Simulation summary

Task: estimate the HSE06 result for the (100) surface of Cu2MnSiS4 (I-42m) (13.2 Å film).
Answer: net moment 0.62 μB/atom

Q: What does PBEsol give for intermetallic V7Sn (I4/mmm)?
A: The energy of formation is -0.04 eV/atom.

Task: estimate the LDA result for the (100) surface of MoCr4 (I4/m) (9.7 Å film).
Answer: work function 4.38 eV

Task: estimate the PBEsol result for the (110) surface of Ru4FeGa5 (P4/mmm) (4.2 Å film).
Answer: mean distance to the nearest neighbour 2.533 Å, distance between the film's outermost nuclei 2.711 Å and shortest distance between two atoms 2.487 Å

Task: estimate the DSH result for Pb substituting for Si (site 2 of 2) in kyanite (Al2SiO5) (P-1) (1 in 4).
Answer: calculated widest gap near the Fermi level 6.770 eV and calculated gap between filled and empty levels 6.770 eV
As measured, undoped Al2SiO5 (kyanite, P-1) has a band gap of 9.4 eV (300 K, normal-incidence specular reflectance).

Q: What does r²SCAN+SOC give for Mo2Se3S (P-1)?
A: The density of states within about 0.4 eV of the Fermi level is 0.276 states/eV per atom.

Task: estimate the r²SCAN+SOC result for the (110) surface of HfZrGe2 (Pmc21) (9.4 Å film).
Answer: density of states within about 0.2 eV of the Fermi level 0.546 states/eV per atom

Task: estimate the HSE06 result for intermetallic FePt2Ni5 (Cmmm).
Answer: largest spin moment on one atom 3.572 μB

Task: estimate the BEEF-vdW result for a (11-20) film of francium lutetium selenide (FrLuSe2) (slab thickness of about 8 Å, indexed in the ordered cell, Fr atoms nearest the surface replaced with Rb).
Answer: ionization energy 4.57 eV

Task: estimate the r2SCAN result for Al on the Zn site (AlZn) (site 1 of 4) in Cd4Zn4S7Te (Pm) (1 out of 8).
Answer: substitution energy 0.65 eV

Task: estimate the GW (G0W0 from r²SCAN) result for Si5Ge4Sn (Cm).
Answer: calculated widest gap near the Fermi level 0.732 eV and calculated gap between filled and empty levels 0.732 eV

Q: What does PBEsol give for Sb substituting for Si in SrAl3Si (I4mm) (1 in 5)?
A: The substitution energy is 0.26 eV.

Task: estimate the r2SCAN result for barium strontium tin oxide (BaSrSn3O8) (Cm).
Answer: hole mass (harmonic mean over directions) 2.583 m_e, median energy of the optical transitions 9.526 eV and energy of mixing from Ba2Sn3O8 and Sr2Sn3O8 in the C2/m structure 7.585 meV/atom

Task: estimate the r2SCAN result for Ge2Si2C (Cm).
Answer: volume 16.8 Å³/atom

Q: What does r2SCAN give for the (10-10) intermetallic Ba5Ca surface (P-62m) (6.4 Å thin film) (remark: doubtful: the cells may differ in a second way, such as a distortion that only some of them made, so their differences needn't come from the stated change)?
A: The density of states within about 0.2 eV of the Fermi level is 1.829 states/eV per atom.

Q: What does HSE06 give for a neutral Pt-on-Si antisite (5-fold site) in Ca2Pt4GaSi3 (P-4m2) (40-atom cell, from the pure elements) (remark: doubtful: it includes the strain energy of another functional's geometry)?
A: The defect formation energy is 1.07 eV.

Q: What does HSE06 give for the (110) surface of TaNbCrRu (P4mm) (10.9 Å film) (remark: doubtful: the cells may be in different spin or electronic states, so their differences needn't come from the stated change)?
A: The density of states within about 0.2 eV of the Fermi level is 0.530 states/eV per atom.

Q: What does MACE-MPA-0 (machine-learned potential) give for a neutral Sn vacancy in Sn3Sb4 (P-43m) (28-atom cell, Sb-rich)?
A: The defect formation energy is 0.56 eV.

Q: What does r2SCAN give for the (100) intermetallic CoNiCu surface (P4/nmm) (6.2 Å thin film)?
A: The net moment is 0.84 μB/atom.

Q: What does mBEEF give for the (11-20) K4NaAt5 surface (R-3m) (10.0 Å thin film)?
A: The electron affinity is 2.26 eV.

Task: estimate the HSE12+SOC result for the (10-10) BeZn2STe2 surface (P63mc) (6.9 Å thin film).
Answer: ionization energy 5.69 eV

Task: estimate the PBEsol result for a (001)-oriented surface of strontium copper germanide (SrCuGe) (P213) (6.5 Å thin film).
Answer: mean distance to the nearest neighbour 2.513 Å, distance between the film's outermost nuclei 4.846 Å and shortest distance between two atoms 2.272 Å

Task: estimate the PBEsol result for Hf on the Zr site (HfZr) in zirconium niobium carbide (Zr4NbC4) (I4/m) (1 out of 16).
Answer: substitution energy -0.09 eV

Q: What does HSE06 give for neutral antisite Al on the Ni sublattice (AlNi) (next to 6 Al and 4 Ni) in intermetallic CaNi5Al7 (Imm2) (supercell size: 26 atoms)?
A: The density of states within about 0.4 eV of the Fermi level is 0.295 states/eV per atom.

Q: What does r2SCAN give for a neutral Kr interstitial in EuMg2Sb2 (P-3m1) (30-atom cell, from the pure elements)?
A: The defect formation energy is 3.35 eV.

Task: estimate the PBEsol result for a neutral C interstitial in Mo2CrIr5 (Amm2) (32-atom cell).
Answer: density of states within about 0.4 eV of the Fermi level 0.673 states/eV per atom

Task: estimate the vdW-DF2 result for the (10-10) intermetallic La3Rh2CuIn3 surface (P-62m) (6.5 Å thin film).
Answer: work function 3.19 eV

Q: What does PBEsol give for a (010)-oriented surface of magnesium cadmium telluride (MgCdTe2) (C2/m) (8.4 Å thin film) (remark: doubtful: the gap is so narrow that the bands may be crossed or inverted)?
A: The calculated smallest direct gap is 0.363 eV.

Q: What does HSE06 give for Zr4NS (I41md)?
A: The calculated band gap is 0.00 eV.

Task: estimate the r2SCAN result for the (11-20) CdZn2S2Te surface (P3m1) (4.1 Å thin film).
Answer: calculated band gap 2.74 eV

Task: estimate the PBEsol result for a (11-20)-oriented surface of tungsten carbide (W4C3) (R-3m) (6.0 Å thin film).
Answer: work function 4.63 eV

Task: estimate the HSE06 result for iridium indium bismuth oxide (IrIn2BiO8) (Cmmm) (remark: not the ground state).
Answer: calculated band gap 1.40 eV